DFT results

Crystal & Case & Method & Remark & Vacuum level on the side the polarization points toward minus that on the opposite side [eV] \\
\hline
free-standing Hf0.5Zr0.5O2 slab (parent phase: polar orthorhombic Pca21, orientation: (011), cation layers: 8) & P ∥ c, Hf/Zr layer-ordered, ε = -3% biaxial, 1 OH⁻ on the +P face and 1 H⁺ on the −P face per 35 Å² & HSE06 on r2SCAN+rVV10 geometries & not checked against measurements; it may have no barrier to the lower form; sensitive to the arrangement of H; only metastable & 1.29 \\